We ran r2SCAN on La₄B₂N₅ [C2/m, no. 12] (remark: metallic, and in good metals electrons carry most of the heat) and found that its B/G is 1.87, its longitudinal sound velocity vL is 6.01 km/s, its transverse wave speed cT is 3.36 km/s, its average sound velocity is 3.74 km/s, its TD is 452 K and its minimal lattice thermal conductivity (k_min) is 1.2 W m-1 K-1.